First-principles data

Formula, Space group, Case, Functional, Remark, Result
HfTi3C2N2, P4/mmm, "neutral Ti vacancy (next to 2 C and 4 N), 32-atom cell, from the pure elements", DFT (r2SCAN), -, formation energy E_f 4.80 eV
Cd4SSe2Te, I-42m, "(100) surface, 15.3 Å film", DFT (r2SCAN), doubtful: the cell's symmetry or starting geometry may have kept it from a lower structure, electron affinity 4.23 eV